compound	system	functional	remark	nuclear stopping cross section (at 109 eV) [eV Å²]	nuclear stopping cross section (at 328 eV) [eV Å²]	nuclear stopping cross section (at 1094 eV) [eV Å²]	nuclear stopping cross section (at 3282 eV) [eV Å²]
free pair of neutral beryllium and molybdenum atoms	lowest-energy state found, classical scattering from the repulsive branch, Be incident on Mo at rest, as a function of laboratory energy	scalar-relativistic r2SCAN	not checked against measurements	37.9	61.8	91.3	111